Computed values

r2SCAN ΔSCF on r2SCAN+rVV10 geometries run on hydroxylated monoclinic ZrO2(-111), with 4.5 bridging OH per nm², surface Zr atom (bonded to 6 O, and to F of the adsorbate; 1.7 Å below the adsorbate-free surface's top heavy atom) beside reacted HF (split into F (on Zr) and H (on O)), coverage 0.75 per nm² (remark: its lab check passed, but had no case like this; its calibration, in a metal, may not carry over; other products may be lower; less sure for a transition metal in a compound) finished: binding energy Eb of the zirconium 3d5/2 level with respect to the vacuum level of the surface without adsorbates (calibrated to one measured line) = 186.27 eV